## 3C-Ag
WC results
average electron speed at the Fermi level: 14.17 10⁵ m/s
intraband plasma frequency ω_p (isotropic average): 9.218 eV
directionally averaged resistivity–mean free path product: 8.327 10⁻¹⁶ Ω m²
experiment: plasma energy 8.88 eV (Drude fit to reflectance)

## Fe-Ti compound FeTi [Pm-3m]
PBE results
average electron speed at the Fermi level: 4.207 10⁵ m/s

## CaTe3 (calcium telluride) [P4/mmm]
r2SCAN results
average electron speed at the Fermi level: 16.18 10⁵ m/s

## Pd-Sc-Hg compound Pd2ScHg [Fm-3m], fixed Pd2AuHg cell
LDA results
remark: doubtful
average electron speed at the Fermi level: 5.920 10⁵ m/s